{"formula": "C23H16S", "sg": "P-1", "xc": "r2SCAN+rVV10", "volume [Å³ per atom]": 10}